Computed values

According to DFT-HSE06, N at the O position adjacent to antisite Zn on the Ga sublattice (NO–ZnGa) in indium gallium zinc oxide InGaZnO4 in P2/m, no. 10 (Ga and Zn ordered in rows, charge +3, spin 1/2, on the O site with 1 Ga and 3 In at a mean 2.15 Å, about C1 symmetry, nucleus: In with 6 O at 2.12 to 2.32 Å, 3.07 Å from the atom with the most spin) (remark: the isotropic part lacks core polarization) has a smallest-magnitude principal component of the indium-115 hyperfine interaction of 42.7 MHz, an A(¹¹⁵In) principal value (second largest in magnitude) of 42.8 MHz and a largest-magnitude principal component of the indium-115 hyperfine interaction of 49.6 MHz.
According to DFT-HSE06, Y at the In position (YIn) in bixbyite In2O3 in Ia-3, no. 206 (charge +1, spin 1/2, on the In site with 6 O at a mean 2.19 Å, about C2 symmetry, nucleus: In with 6 O at 2.12 to 2.23 Å, 4.96 Å from the atom with the most spin, mean of 2 alike) (remark: the isotropic part lacks core polarization) has a smallest-magnitude principal component of the indium-115 hyperfine interaction of -14.1 MHz, an A(¹¹⁵In) principal value (second largest in magnitude) of -15.5 MHz and a largest-magnitude principal component of the indium-115 hyperfine interaction of -15.7 MHz.